Simulation summary

An O atom (neighbours Ga at 1.93 Å (which has 4 O), Zn at 1.97 Å (4 O), Ga at 2.00 Å (4 O), In at 2.21 Å (5 O); 2.47 Å from the defect) at an O vacancy (charge +2; the missing O was bonded to 2 In, 1 Ga and 1 Zn; nearest metals Ga at 2.0 Å, In at 2.1 Å, Zn at 2.2 Å, In at 2.2 Å and In at 3.4 Å) in In-Ga-Zn oxide (amorphous, 3:2:1 metal atomic ratio) was studied in LAK ΔSCF on r²SCAN geometries (remark: not checked against measurements; a learned potential made the glass; without the cell's charged background, about 0.2 eV higher per unit of positive charge), where its core-level O 1s binding-energy shift (relative to its element's mean in the defect-free film) equals 1.29 eV.
Within PBEsol ΔSCF on r²SCAN+rVV10 geometries, an O atom (in C5CrO5; bonded to C) of the adsorbed product of the step Cr(CO)6 → Cr(CO)5* + CO on OH-terminated α-cristobalite SiO₂(101) bearing 4.9 single Si–OH groups per square nanometer (coverage 0.61 per nm²) (remark: not checked against measurements; the product may have lower forms) is found to have a core-level O 1s binding-energy shift (relative to O bonded to C in gaseous Cr(CO)6) of -1.66 eV.
Within PBEsol ΔSCF on HSE06 geometries, an O atom (bonded to 2 Al at 1.76 to 1.86 Å and 1 Ga at 2.12 Å; 2.5 Å from the defect's centre; 1.2 Å into the amorphous Al2O3 from the interface) at interstitial H (charge -1; 1.1 Å into the amorphous Al2O3 from the interface) in a stack of amorphous Al2O3 on β-Ga2O3(-201) (remark: atoms' shifts narrowly missed their lab check; one small model of the interface; the glass has partly ordered; includes this model's interface dipole) is found to have a core-level O 1s binding-energy shift (relative to the mean line inside the β-Ga2O3 without the defect) of -0.58 eV, an initial-state part of the O 1s shift (relative to the mean line inside the β-Ga2O3 without the defect) of -1.11 eV and a final-state (screening) part of the O 1s shift (relative to the mean line inside the β-Ga2O3 without the defect) of 0.53 eV.
An O atom (bonded to 3 Al at 1.74 to 1.83 Å; 3.4 Å from the defect's centre; 1.4 Å into the amorphous Al2O3 from the interface at the N face (000-1) of GaN) at an N dangling bond (backed by three Ga) with O in place of the N (charge 0; 1.2 Å into the GaN from the interface at the N face (000-1) of GaN) in a stack of Al2O3 on GaN(0001) was studied in HSE06 ΔSCF (remark: atoms' shifts narrowly missed their lab check; one small model of the interface; the glass has partly ordered), where its core-level O 1s binding-energy shift (relative to the mean line inside the amorphous Al2O3 without the defect) equals -0.07 eV.
Within LAK ΔSCF on r²SCAN geometries, an O atom (neighbours Zn at 1.96 Å (which has 3 O), Zn at 2.00 Å (4 O), In at 2.16 Å (5 O), In at 2.20 Å (4 O); 2.58 Å from the defect) at an O vacancy (charge 0; the missing O was bonded to 2 In and 1 Zn; nearest metals In at 1.8 Å, Zn at 2.0 Å, In at 2.1 Å, In at 3.5 Å and Ga at 3.5 Å) in amorphous In-Ga-Zn oxide (In:Ga:Zn = 4:2:3) (remark: not checked against measurements; a learned potential made the glass) is found to have a core-level O 1s binding-energy shift (relative to its element's mean in the defect-free film) of 0.21 eV.
An O atom (neighbours Ga at 1.78 Å (which has 4 O), Zn at 1.96 Å (3 O), In at 2.12 Å (5 O); 2.52 Å from the defect) at an O vacancy with one H 2.4 Å away (charge -1; as H on metal; the missing O was bonded to 2 In, 1 Ga and 1 Zn; the metals nearest to the vacant site are In at 1.7 Å, Ga at 1.9 Å, Zn at 2.3 Å, In at 2.6 Å and Zn at 3.4 Å) in In-Ga-Zn oxide (amorphous, 1:3:6 metal atomic ratio) was studied in r²SCAN ΔSCF (remark: not checked against measurements; a learned potential made the glass; it may ionize in a larger cell; metals trap two of the electrons, and in HSE06 such forms are almost never as stable as charge +1; without the cell's charged background, about 0.2 eV higher per unit of positive charge), where its core-level O 1s binding-energy shift (relative to its element's mean in the defect-free film) equals -0.28 eV.
Within PBEsol ΔSCF on r²SCAN geometries, S on the O site next to Li on the Ga site in monoclinic gallia (charge 0, on the Ga site with 4 O at 1.84 to 1.87 Å and the O site with 3 Ga at 1.84 to 1.94 Å, atom: O with 1 S at 1.73 Å, 1 Li at 1.88 Å and 1 Ga at 1.91 Å, 1.3 Å from the defect) (remark: such values missed their lab check) is found to have a core-level O 1s binding-energy shift (relative to the same site in the perfect crystal) of 0.51 eV and a core-level O 1s binding-energy shift (relative to the mean over O's sites in the perfect crystal) of 0.62 eV.
An O atom (neighbours Ga at 1.84 Å (which has 4 O), In at 2.08 Å (5 O), In at 2.19 Å (5 O); 2.13 Å from the defect) at an O vacancy (charge +2; the missing O was bonded to 2 In and 1 Ga; nearest metals Ga at 2.0 Å, In at 2.3 Å, In at 2.6 Å, Ga at 2.9 Å and Ga at 3.7 Å) in amorphous In-Ga-O with In:Ga = 2:1 was studied in HSE06 ΔSCF on r²SCAN geometries (remark: not checked against measurements; a learned potential made the glass; without the cell's charged background, about 0.2 eV higher per unit of positive charge), where its core-level O 1s binding-energy shift (relative to its element's mean in the defect-free film) equals 0.36 eV.